{"formula": "S solute diffusion along the fcc-Rh Σ7 (321)/[-111] symmetric tilt GB", "xc": "RPBE", "remark": "the same calculation in r2SCAN missed its lab check", "energy of the segregated solute minus that at its most stable site in bulk Rh [eV]": -1.41}